According to r²SCAN+rVV10, ReO$_{3}$Cl (P2$_{1}$/c, No. 14) has a mean Bader basin volume (Re) of 11.5 Å³, a mean Bader basin volume (O) of 16.3 Å³ and a mean Bader basin volume (Cl) of 28.8 Å³.
According to DFT (r2SCAN), Sr$_{2}$Ni$_{4}$SbAs$_{3}$ (P$\bar{4}$m2, No. 115) has a mean Bader basin volume (Sr) of 17.3 Å³, a mean Bader basin volume (Ni) of 14.5 Å³, a mean Bader basin volume (Sb) of 22.6 Å³ and a mean Bader basin volume (As) of 21.7 Å³.
According to DFT (r2SCAN), Th$_{3}$In$_{5}$ (Cmcm, No. 63) has a mean Bader basin volume (Th) of 27.2 Å³ and a mean Bader basin volume (In) of 28.1 Å³.
At the DFT (r2SCAN) level, Sr$_{6}$Al$_{7}$O$_{16}$F (I$\bar{4}$2d, No. 122) shows a mean Bader basin volume (Sr) of 17.8 Å³, a mean Bader basin volume (Al) of 3.6 Å³, a mean Bader basin volume (O) of 18.6 Å³ and a mean Bader basin volume (F) of 19.4 Å³.
At the DFT (r2SCAN) level, MgNi$_{6}$Sb (Pmm2, No. 25) shows a mean Bader basin volume (Mg) of 5.0 Å³, a mean Bader basin volume (Ni) of 12.7 Å³ and a mean Bader basin volume (Sb) of 16.4 Å³.
At the DFT (r2SCAN) level, Y$_{3}$Mg$_{3}$Zn$_{8}$ (Immm, No. 71) shows a mean Bader basin volume (Y) of 17.2 Å³, a mean Bader basin volume (Mg) of 10.1 Å³ and a mean Bader basin volume (Zn) of 23.2 Å³.
According to DFT (r2SCAN), Ti$_{5}$InGa$_{4}$ (P4/mmm, No. 123) has a mean Bader basin volume (Ti) of 12.3 Å³, a mean Bader basin volume (In) of 22.7 Å³ and a mean Bader basin volume (Ga) of 19.3 Å³.
At the DFT (r2SCAN) level, Sc$_{3}$SbSe$_{2}$ (C2/c, No. 15) shows a mean Bader basin volume (Sc) of 11.8 Å³, a mean Bader basin volume (Sb) of 36.3 Å³ and a mean Bader basin volume (Se) of 30.2 Å³.
According to DFT (r2SCAN), Cu$_{5}$O$_{4}$(PO$_{4}$)$_{2}$ (P$\bar{1}$, No. 2) has a mean Bader basin volume (Cu) of 9.2 Å³, a mean Bader basin volume (P) of 2.8 Å³ and a mean Bader basin volume (O) of 12.9 Å³.
According to DFT (r2SCAN), NaBiP$_{4}$O$_{12}$ (P2$_{1}$/c, No. 14) has a mean Bader basin volume (Na) of 8.9 Å³, a mean Bader basin volume (Bi) of 16.6 Å³, a mean Bader basin volume (P) of 2.8 Å³ and a mean Bader basin volume (O) of 15.9 Å³.
At the DFT (r2SCAN) level, Sc$_{4}$ZnC$_{2}$S (P$\bar{6}$m2, No. 187) shows a mean Bader basin volume (Sc) of 10.5 Å³, a mean Bader basin volume (Zn) of 28.7 Å³, a mean Bader basin volume (C) of 18.2 Å³ and a mean Bader basin volume (S) of 23.0 Å³.
According to DFT (r2SCAN), ScZr2Si2 (P4/mbm) has a mean Bader basin volume (Sc) of 12.2 Å³, a mean Bader basin volume (Zr) of 17.4 Å³ and a mean Bader basin volume (Si) of 23.5 Å³.